potassium mercury scandium telluride (KHgScTe3) in R3m was studied in HSE06, where its calculated smallest direct band-gap energy Eg,dir equals 1.53 eV.